Crystal & Space group & System & Functional & Remark & Result \\
\hline
a-In-Ga-O (cation ratio In:Ga = 1:1) & - & O atom (bonded to 2 In and 2 Ga; 3.62 Å from the defect) at interstitial H (charge -1; as a hydroxyl; nearest metals Ga at 2.4 Å, Ga at 2.4 Å, Ga at 2.6 Å, In at 2.9 Å and In at 3.1 Å) & LAK on r2SCAN geometries & such values missed their lab check; a learned potential made the glass; it may ionize in a larger cell; metals trap two of the electrons, and in HSE06 such forms are almost never as stable as charge +1; includes a lasting rearrangement of the glass & ¹⁷O NMR quadrupolar coupling parameter C_Q 0.78 MHz \\
HF-mediated Si–O cleavage in the SiF$_3$-OAs(OH)$_2$ model of arsenic-doped oxide in aqueous solution & - & 3 extra explicit H2O, [etchant] = 1 M, associative pathway & PBE0-D3(BJ)/SMD//B3LYP-D4 & this method missed its lab check & G$_{rel}$ of the 5th TS (Si-O bond scission, T = 25 °C, referenced to separated reactants) 17.8 kJ mol⁻¹; relative free energy of the product complex (PC) at 25 °C, with the sum of the isolated reactants set to zero -9.3 kJ mol⁻¹ \\
bare monoclinic HfO2(-111) & - & ordered monolayer of the sulfonic acid C10H5F17O3S (R-SO3H → RSO3* + H*, R = 1H,1H,2H,2H-perfluorodecyl, H* on a surface anion), 2.29 molecules per nm², 1 per cell & optB88-vdW on rev-vdW-DF2 geometries & not checked against measurements & SAM formation energy per molecule vs the unfunctionalized surface and gas-phase precursor (negative if exothermic) -4.27 eV \\
H interstitial near the m-HfO$_2$(001)/a-SiO$_2$ interface & - & 6.3 Å deep in the amorphous SiO$_2$ measured from interface #1, number of bonds: 1 to O for charge +1 e, 1 to Si for charge -1 e & DFT-HSE06 & one site in one model; a metastable level; its depth differs with its charge; this method missed its lab check & height of the 0/-1 charge-state transition level above the valence band maximum of monoclinic HfO$_2$ 3.30 eV; (0/-1) trap depth below the conduction band of monoclinic HfO$_2$ (E$_C$ − E$_T$) 2.38 eV; 0/-1 trap level above the valence band edge of amorphous SiO$_2$ 3.86 eV; energy from the 0/-1 transition level up to the amorphous SiO$_2$ CBM 3.61 eV \\
the gas-phase dissociation RhMe(CO)3 → RhMe(CO)2 + CO & - & - & ωB97M-V//ωB97X-D3(BJ) & not checked against measurements & energy required to break the bond at T = 0 K 1.39 eV \\
bare (0001)-oriented Ru & - & band of the up-and-down vibration of H bonded to three Ru (one mode per cell) at the reacting site after the step EtSH → SEt* + H* (EtSH dissociates at a bond to H), cell covering 1.0 square nanometres & r2SCAN+rVV10 & such values missed their lab check in r2SCAN+rVV10; the product may have lower forms & harmonic frequency 1210 cm^-1; harmonic wavenumber with deuterium substituted for hydrogen 858 cm^-1 \\
the gas-phase reaction Ta(OH)3 → Ta(OH)2 + OH & - & - & r2SCAN-D4//PBE0-D3(BJ) & not checked against measurements; a ground state's spin is unsure & bond dissociation enthalpy at 298 K 502.2 kJ mol⁻¹ \\
TiN(100) (clean surface) & - & N atom (bonded to 2 C and Si) of intact adsorbed SiH3(NiPr2), areal coverage of 0.86 per square nanometer & r2SCAN on r2SCAN+rVV10 geometries & - & ground-state q$_{Bader}$(N) -1.50 e \\
tetragonal MoSi$_2$ & I4/mmm & unsupported (001) film with a thickness of 0.78 nm, made, 6-atomic-layer slab, both surfaces Si-terminated, unrelaxed spacing of 1.29 Å to the subsurface Mo layer, ordered F adlayer (9.7 atoms/nm²) on the top surface, T = 300 K, transport along [010] & RPBE on rescaled r2SCAN geometries & not checked against measurements & ballistic-limit G/W 5.76 G₀/nm; Sharvin conductance per unit area 0.566 ×10¹⁵ S/m²; ballistic conductance per area normalized to the bulk value 5.08; conductivity relative to bulk at the same constant relaxation time 3.35 \\
cubic Al & Fm$\bar{3}$m & Ti-S complex (substitutional Ti and off-center substitutional S on two Al sites), 108-site supercell, pair separation 2.47 Å, lattice-site separation 2.82 Å, 2 common host neighbors, S coordinated by 3 Al & PBEsol on rescaled r2SCAN geometries & the same calculation in r2SCAN missed its lab check on indium's pairs in Cu and Ag; takes r2SCAN's k-mesh correction, which is too large for this functional; may include binding to the vacancy beside S; the interaction reaches far, so further shells and periodic images may matter & binding energy (positive for attraction) 0.226 eV \\
HI on Si(100)-(2×1) with each dimer atom capped by a single Cl & - & adsorbed as the whole molecule, 0.85 per square nanometre & r2SCAN+rVV10 & - & minimum non-bonding separation of adsorbate I from surface Cl 4.07 Å; largest change in I-H bond length on adsorption 0.001 Å \\
ionizing collision of an electron with a free AlOCl molecule producing AlO + Cl⁺ + 2e & - & - & r2SCAN-D4//ωB97X-D3(BJ) & not checked against measurements & 0 K thermochemical limit for the reaction 17.35 eV \\
Cu(111) (clean surface) & - & ordered monolayer of the alcohol C4H10O (R-OH → RO* + ½ H2, R = butyl) & rev-vdW-DF2 & this kind of calculation missed its lab check & grafting density giving the lowest per-molecule energy (of 3.64, 4.55 and 5.21) 3.64 molecules/nm² \\
CaNi2Zn3 & P6/mmm & r2SCAN structure & PBEsol + Boltzmann transport with a constant mean free path & the same calculation in r2SCAN missed its lab check; may not be converged; so anisotropic that a polycrystal's value can lie far from the mean & Hall carrier density at 295 K from the absolute value of the average Hall coefficient 8.42 ×10²² cm⁻³; μ$_H$(295 K) per nm of mean free path 0.625 cm2/V·s \\
nitrogen-on-oxygen substitutional defect in amorphous indium-gallium-zinc oxide (In:Ga:Zn molar ratio of 2:1:1) & - & charge +1, as N bonded to an O, with O bonded to Ga at 1.93 Å, In at 2.50 Å, In at 2.51 Å, and N bonded to Ga at 1.96 Å, In at 2.11 Å, In at 2.13 Å & DFT-r2SCAN & a learned potential made the glass; the holes would rather be in the valence band & interatomic distance of the O–N bond 1.537 Å; ω$_{max}$ of the defect (harmonic, host fixed) 752 cm^-1; Bader effective charge of that O -0.92 e; Bader effective charge of that N -0.87 e \\
Si$_{44}$N$_{62}$H$_{26}$ model of a-SiN:H with 20% hydrogen content & - & reaction Si-H + CH3OH → Si-OCH3 + H2 of one molecule with one Si-H bond, scissile bond 1.48 Å, one site picked for a low-lying TS, Si reaction center bound to 1 H and 3 N, departing H bound to 1 Si & r2SCAN+rVV10 & barely checked against measurements; the glass is a bond-switching model; probably about 0.2 eV too low, to judge by coupled cluster on molecules & transition-state energy relative to the gas-phase molecule and pristine glass 0.66 eV; reaction barrier measured from the molecule's most stable state beside the bond 1.52 eV \\
reactant-side complex (gas-phase protolysis, SiF$_4$ + N$_2$H$_4$ → SiF$_3$NHNH$_2$ + HF) & - & 2S+1 = 1 & PBE0-D3(BJ)//ωB97X-D3(BJ) & not checked against measurements & enthalpy relative to the separated reactants at 298 K -45.6 kJ mol⁻¹ \\
quartz-type GeO$_2$ & - & missing Ge atom (v$_{Ge}$), q = -1, S = 1/2, approximately C1 symmetry & r2SCAN on HSE06 geometries & this charge is never the stable one & N↑ − N↓ summed over all Ge atoms -0.01 electrons; N↑ − N↓ summed over all O atoms 1.01 electrons \\
sinoite (Si$_2$N$_2$O) & - & Ni substituting for Si (Ni$_{Si}$), most stable configuration of each charge state & DD-r2SCAN & the spin is unsure; not checked against measurements & relaxation volume of the defect with charge 0 7.1 Å3 \\
wurtzite GaN & - & O in an interstitial position (O$_{i}$), charge -2, atom: Ga with 1 O at 1.89 Å and 4 N at 2.02 to 2.05 Å, 1.9 Å from the defect & HSE06 ΔSCF on r2SCAN geometries & such values missed their lab check, which had only other elements & change in gallium 2p binding energy from its perfect-crystal value -1.36 eV \\
4H-SiC & P63mc & interstitial C, 4H polytype, charge +1, spin 1/2, about C1 symmetry, nucleus: C with 1 C at 1.31 Å and 2 Si at 1.83 to 1.84 Å, part of the defect, 1.31 Å from the atom with the most spin & r2SCAN on HSE06 geometries & - & atomic spin population (Voronoi partitioning) 0.230 electrons \\
a 6-atom Mo cluster on Rh(111) & - & lowest flat-lying form & DFT-PBEsol & - & shortest Mo-Mo distance in the cluster 2.36 Å; d$_{min}$ to surface Rh 2.43 Å; cluster charge by Bader (QTAIM) partitioning 2.11 e; net Hirshfeld spin moment of the cluster 0.0 μ_B; cluster adhesion energy referenced to the unrelaxed gas-phase cluster in its supported shape (positive means bound) 20.83 eV \\
amorphous Si$_3$N$_4$ with surface densities of 4.3 NH$_2$ and 4.3 NH per nm² & - & reaction [C3H4F3S]* + MoO2Cl2 → Cl* + [C3H4F3S]MoO2Cl at a full inhibitor layer of CF3C2H4SH (bound by CF3C2H4SH + NH2* → C3H4SF3* + NH3; 3.4 per nm²), 10 Pa gas pressure, 1.16 nm² cell & transition-state theory on ωB97M-V//r2SCAN+rVV10 & not checked against measurements; its edge-sharing tetrahedra may be unusually reactive; one patch of a glass that a learned potential made; the slab has a lower form; with estimated vibrations & k$_B$ T² d ln k$_{des}$/dT for the gaseous product at 400 °C 0.91 eV; common logarithm of k$_{des}$ in s⁻¹ for the volatile product at 400 °C 12.4 \\
a bilayer of WSSe (S-W-Se from the bottom) on WSSe (Se-W-S from the bottom) in AbA AbA stacking & - & sites lettered from the bottom, anions in capitals & r2SCAN+rVV10 & not checked against measurements & energy relative to AbA BcB stacking 71.72 meV per unit cell; distance from the top atomic plane of the lower layer to the bottom atomic plane of the upper layer 3.718 Å \\